Calculated properties

Calculations on LuCu6O8I in Fm-3m with DFT (r2SCAN) yield an average Bader volume per Lu atom of 10.9 Å^3, an average Bader volume per Cu atom of 10.0 Å^3, an average Bader volume per I atom of 35.1 Å^3 and an average Bader volume per O atom of 11.1 Å^3.

With DFT (r2SCAN), we obtain for lacunar spinel GaTa4Se8 an average Bader volume per Ga atom of 15.0 Å^3, an average Bader volume per Ta atom of 14.4 Å^3 and an average Bader volume per Se atom of 26.5 Å^3.